When a Zn atom (with a share of the trapped electrons; neighbours O at 1.98, 1.99 and 2.17 Å; nearest metal In at 2.57 Å; 1.68 Å from the defect) at an O vacancy (charge 0; the missing O was bonded to 3 In and 1 Zn; nearest metals In at 1.7 Å, Zn at 1.7 Å, In at 2.3 Å, In at 2.6 Å and Ga at 3.6 Å) in InGaZnO4 (amorphous) is calculated with r2SCAN meta-GGA (remark: not checked against measurements; a learned potential made the glass; with the core hole its sign may differ), the initial-state contribution to the Zn 1s binding energy shift from the average over Zn atoms in the defect-free film is 1.09 eV and the ΔE_B(Zn 1s, initial state) with respect to the same site in the defect-free cell is 0.63 eV.

We ran r2SCAN meta-GGA on As on Si's site next to C on O's site in alpha-quartz SiO2 (P3221) (charge -1) and found that its Bader effective charge of an individual O atom at a distance of 2.0 Å from the defect center is -1.38 e, its average net Bader charge of 2 oxygen atoms at a distance of 2.2 Å from the defect centre is -1.42 e, its Bader effective charge of an individual Si atom at a distance of 2.3 Å from the defect center is 3.10 e, its Bader effective charge of an individual O atom at a distance of 3.1 Å from the defect center is -1.62 e, its Bader effective charge of an individual Si atom at a distance of 3.3 Å from the defect center is 3.22 e and its Bader effective charge of an individual Si atom at a distance of 3.4 Å from the defect center is 3.21 e.